Simulation summary

At the r²SCAN level, Li3BrCl2 (space group Fdd2) shows an energy of formation of -2.0 eV per atom. According to r²SCAN, Fe₄MgY (space group F4̄3m) has a mean Bader charge (Y) of 1.45 e, a mean Bader charge (Mg) of 1.50 e and a mean Bader charge (Fe) of -0.74 e. According to r²SCAN, AgSc₂Zn₁₆ (space group R3m) has a nearest neighbours (Zn–Zn) of 2.47 Å, a nearest neighbours (Ag–Zn) of 2.66 Å and a nearest neighbours (Sc–Zn) of 2.93 Å. At the r²SCAN level, CuLaOP (space group P4/nmm) shows a permittivity at 633 nm (ε1) of 8.9 and a permittivity at 633 nm (ε2) of 2.3. According to r²SCAN, Co₄Zn₈Zr (space group I4/mmm) has a field gradient Vzz (Zr) of 8.19 ×10²¹ V/m², a field gradient's asymmetry (Zr) of 0.00, a quadrupole coupling size (Zr) of 34.9 MHz, a highest NQR line (Zr) of 10.5 MHz, a field gradient Vzz (Co) of 1.89 ×10²¹ V/m² and a field gradient's asymmetry (Co) of 0.43. According to r²SCAN, Ca₂O₁₀Si₂TiZr (space group P1̄) has an electron density of states mass of 11 m_e, an effective density of conduction states at 300 K of 8.9e+20 per cm³, a distance to the next conduction band of 0.33 eV, a hole mass of 3.5 m_e, a hole density of states mass of 5.2 m_e and an effective density of valence states at 300 K of 3e+20 per cm³. At the r²SCAN level, Pd₂RhTe₄ (space group C2/m) shows a unscreened plasma energy of free electrons of 3.91 eV, a least unscreened plasma energy over polarisations of 3.22 eV, a lowest plasmon of 18.17 eV, a plasmonic quality −ε1/ε2 at 633 nm of 0.39, a sunlight absorbed by an opaque piece of 35 % and a daylight through a 10 nm film of 27 %. At the r²SCAN+U level, H₂Ni₃O₁₀RaV₂ (space group R3̄m) shows a mean electron mass of 11.00 electron masses.